Simulation summary

[Y(H$_{3}$SiO$_{4}$)(OH)(H$_{2}$O)$_{6}$]⁺(aq), square antiprismatic, singlet, ligand bound by 1 O, protonated at O ×3; ligand, in any protonation state: silicate
functional: B3LYP-D4/C-PCM with 12 explicit outer waters
mean bond length from Y to the ligand's O: 2.246 Å
mean bond length from Y to hydroxide: 2.306 Å
mean bond length from Y to water: 2.480 Å
number of hydrogen bonds donated to the outer waters: 12
number of hydrogen bonds accepted from the outer waters: 7